First-principles data

Pd3Sn/Rh(111) under +1.5% strain at 170 °C by RPBE harmonic vibrations => M-CO stretch of atop CO 399 cm⁻¹